{"compound": "unsupported (011) nanosheet comprising 12 cationic layers of orthorhombic Pca21-ZrO2", "system": "polar axis along c, clean surfaces, labeled by the as-cut polarization", "method": "r2SCAN+rVV10", "remark": "not checked against measurements; the film left that phase as it relaxed, and what it became depends on the search", "mean cation Bader charge in cation layer 7 (counted from the polarization's positive face) [e]": 2.67, "mean cation Bader charge in cation layer 8 (counted from the polarization's positive face) [e]": 2.67, "mean cation Bader charge in cation layer 9 (counted from the polarization's positive face) [e]": 2.67, "mean cation Bader charge in cation layer 10 (counted from the polarization's positive face) [e]": 2.66, "mean cation Bader charge in cation layer 11 (counted from the polarization's positive face) [e]": 2.64, "mean cation Bader charge in cation layer 12 (counted from the polarization's positive face) [e]": 2.62}
{"compound": "amorphous mixed oxide of indium, gallium and zinc in the atomic proportions 5:1:3", "system": "H atom (of a hydroxyl; nearest O at 0.982 and 1.91 Å; its O has In at 2.24 Å (which has 6 O), In at 2.31 Å (5 O), In at 2.33 Å (6 O)) at interstitial H (charge -1; as a hydroxyl; nearest metals In at 2.4 Å, In at 2.6 Å, In at 2.6 Å, Ga at 2.7 Å and In at 3.0 Å)", "method": "HSE06 on r2SCAN geometries", "remark": "such values missed their lab check, which had only other elements; a learned potential made the glass; the structure isn't a minimum in HSE06; it may ionize in a larger cell; metals trap two of the electrons, and in HSE06 such forms are almost never as stable as charge +1", "quadrupole coupling C_Q of ²H [MHz]": 0.249, "field-gradient asymmetry η": 0.02}
{"compound": "2H-WSe2", "space_group": "P63/mmc", "system": "P(W) center, each chemical potential set to the energy per atom of the pure element", "method": "r2SCAN+rVV10 with HSE06 band edges", "remark": "not checked against measurements", "formation energy with Fermi level in mid gap [eV]": 4.08, "most stable charge with Fermi level in mid gap [e]": -1}
{"compound": "gas-phase reaction In(dmap) + H2O → In(OH) + Hdmap", "system": "dmap: 1-dimethylamino-2-propoxo", "method": "transition-state theory on ωB97M(2)//PBE0-D3(BJ)", "remark": "not checked against measurements; the saddle lies below the separated products; the reactants first form a complex; the barrier from the reactants' complex may be much higher", "log10 of the rate per molecule in s⁻¹ under 100 Pa of the co-reactant (200 °C)": 3.9, "log10 of the rate per molecule in s⁻¹ under 100 Pa of the co-reactant (300 °C)": 4.5, "log10 of the rate per molecule in s⁻¹ under 100 Pa of the co-reactant (400 °C)": 4.6}
{"compound": "thermal ALD of WSi2 on Si-terminated tetragonal WSi2(112) from WOF4, then Si3H8", "system": "doses: 10 Pa for 2 s then 100 Pa for 10 s, with 5 s purges", "method": "a mean-field microkinetic model on RPBE//rev-vdW-DF2 (worse than guessing on published processes)", "remark": "this model missed its lab check; some by-products' volatility is assumed; saturation is unsure, as dense layers rebuild the surface; no growth of WSi2; that may be false, as this functional puts deposition too far uphill", "net Si growth per cycle (100 °C) [atoms/nm²]": 0.00, "net W growth per cycle (100 °C) [atoms/nm²]": 0.00, "net Si growth per cycle (200 °C) [atoms/nm²]": 0.00, "net W growth per cycle (200 °C) [atoms/nm²]": 0.00, "net Si growth per cycle (300 °C) [atoms/nm²]": 0.00, "net W growth per cycle (300 °C) [atoms/nm²]": 0.00}
{"compound": "wurtzite GaN with Mg on 12.5% of the cation sites and Hf on 12.5% of the cation sites", "system": "stress-free, one quasi-random Ga36Mg6Hf6N48 cell", "method": "r2SCAN+rVV10", "effective coordination number of N": 3.9, "mean bond length of N [Å]": 1.974}
{"compound": "tantalum nitride TaN", "space_group": "P-6m2", "system": "isostructural with WC, tensile axis [0001], superposed isotropic tensile stress held at 2 GPa, remaining stresses relaxed, stress and strain with respect to the hydrostatically expanded crystal", "method": "r²SCAN", "remark": "past the first instability in r2SCAN", "transverse strain (along [2-1-10], at 17.5% tensile strain) [%]": -1.6, "transverse strain (along [2-1-10], at 20% tensile strain) [%]": -1.7, "transverse strain (along [2-1-10], at 22.5% tensile strain) [%]": -1.7, "transverse strain (along [2-1-10], at 25% tensile strain) [%]": -1.7, "transverse strain (along [2-1-10], at 27.5% tensile strain) [%]": -1.7, "transverse strain (along [2-1-10], at 30% tensile strain) [%]": -1.6}
{"compound": "4H-SiC", "system": "V(Si)–F(C) complex, hexagonal (h) C site and quasicubic (k) Si site, spin moment 0 μB (q = -1) and 1 μB (q = -2), metastable at q = -2", "method": "DD-r2SCAN", "transition level above valence band (-1/-2) [eV]": 2.83, "transition level below conduction band (-1/-2) [eV]": 0.67}
{"compound": "proton-coupled electron transfer [Fe(OH)2(H2O)4]⁺ + e⁻ + H⁺ → [Fe(OH)(H2O)5]⁺ in water", "method": "PBE0-D3(BJ)/SMD//B3LYP-D4 with no outer waters", "remark": "the same calculation in ωB97M-V/SMD missed its lab check; the method's mean absolute error on like measurements is 0.38 V", "standard reduction potential vs SHE [V]": 0.88}
{"compound": "gas-phase reaction Cd(OiPr)2 → CdH(OiPr) + Me2CO", "method": "CCSD(T)//PBE0-D3(BJ)", "remark": "not checked against measurements", "reaction enthalpy at 298 K [kJ/mol]": 45.2}
{"compound": "bare Ru(0001) surface", "system": "Si atom (bonded to F and 3 C) of intact adsorbed SiMe3F, surface concentration Γ = 0.99 nm⁻²", "method": "r2SCAN ΔSCF on r2SCAN+rVV10 geometries", "remark": "not checked against measurements; at best metastable, as a reacted form is lower; the hole is probably overscreened in this small cell", "core-level Si 2p3/2 binding-energy shift (relative to Si bonded to F and 3 C in gaseous SiMe3F, after adding the adsorbate-free surface's work function) [eV]": -0.44, "final-state (screening) part of the Si 2p3/2 shift (relative to Si bonded to F and 3 C in gaseous SiMe3F, after adding the adsorbate-free surface's work function) [eV]": -1.72}
{"compound": "isolated neutral P–Tc atom pair", "system": "lowest electronic state found, relative to the separated-atom limit", "method": "scalar-relativistic ωB97M-V", "remark": "not checked against measurements", "interaction energy (0.2 Å apart) [eV]": 11592.8, "interaction energy (0.25 Å apart) [eV]": 7097.6, "interaction energy (0.3 Å apart) [eV]": 4656.7, "interaction energy (0.35 Å apart) [eV]": 3240.6, "interaction energy (0.4 Å apart) [eV]": 2313.5, "interaction energy (0.45 Å apart) [eV]": 1651.0}
{"compound": "V_O in a-In-Ga-Zn-O (In:Ga:Zn = 1:4:1)", "system": "mean value over the sites", "method": "HISS", "remark": "a learned potential made the glass; not checked against measurements; some of its traps are shallow in r2SCAN, and may ionise in a larger cell", "transition level below conduction band (+2/0) [eV]": 0.50, "transition level below conduction band (+2/0, after any downhill hop at each charge) [eV]": 0.45, "transition level below conduction band (+2/0, with both charges kept at one site) [eV]": 0.66}
{"compound": "H-covered, 2×2-reconstructed In0.5Ga0.5P(001) surface", "system": "reaction AsH3(g) + H* → AsH2* + H2(g) (exchange with a surface group; the molecule's H atom bonds to the surface group's H atom, and the rest of the molecule stays on the surface) at a surface P atom, one H adsorbed on each dimer, 1.28 nm² slab cell", "method": "transition-state theory on ωB97M-V//r2SCAN+rVV10", "remark": "not checked against measurements; one random arrangement of the alloy", "log10 of the rate of crossing the barrier in s⁻¹ (from the gas at 1 Torr, per free site, 400 °C)": -9.8, "log10 of the rate of crossing the barrier in s⁻¹ (from the gas at 1 Torr, per free site, 550 °C)": -7.5, "log10 of the rate of crossing the barrier in s⁻¹ (from the gas at 1 Torr, per free site, 700 °C)": -5.9, "log10 of the rate constant of crossing the barrier in s⁻¹ (from the adsorbed state, 400 °C)": -2.9, "log10 of the rate constant of crossing the barrier in s⁻¹ (from the adsorbed state, 550 °C)": -0.2, "log10 of the rate constant of crossing the barrier in s⁻¹ (from the adsorbed state, 700 °C)": 1.6}
{"compound": "α-GaN", "system": "As(Ga) center, BTE-RTA at 300 K, neutral defect density of 1e20 cm^-3", "method": "PBEsol (partly with r2SCAN force constants) + T-matrix and Boltzmann transport", "remark": "the same calculation in r2SCAN missed its lab check", "phonon frequency (below which 50% of the heat is carried) [THz]": 2.0, "phonon mean free path (below which 50% of the heat is carried) [nm]": 690}
{"compound": "substitutional Sb at the Ir site 3.5 Å below the Si-terminated IrSi(011) surface", "system": "lattice constants ordered b < a < c", "method": "rev-vdW-DF2", "remark": "this method missed its lab check on pure metals; a whole plane shifted sideways, so it may depend on the slab's size; metastable, as a structure with a displaced host atom lies lower", "substitution energy (Sb taken from gaseous SbH3 minus 3/2 H2, Ir returned to solid Ir) [eV]": 1.21}